DFT results

- Fe5GaIn2 in P4/mmm, at 20 GPa: GAM average DOS within approximately ±0.4 eV of the Fermi level 0.831 states/eV per atom, spin polarization near the Fermi level -59.45 %, largest on-site spin moment 2.872 Bohr magnetons
- Mo6Co7 in R-3m, +0.8% uniaxial strain along [0001]: DFT-PBEsol average DOS within approximately ±0.4 eV of the Fermi level 1.194 states/eV per atom, spin polarization near the Fermi level -4.99 %, largest on-site spin moment 0.964 Bohr magnetons, energy relative to the unstrained structure 1.064 meV/atom, uniaxial stress σ (positive in tension) 3.593 GPa
- SnP2 in Pa-3: HSEsol average DOS within approximately ±0.4 eV of the Fermi level 0.155 states/eV per atom
- Pd6AlBi in Amm2: DFT (LDA) average DOS within approximately ±0.4 eV of the Fermi level 0.462 states/eV per atom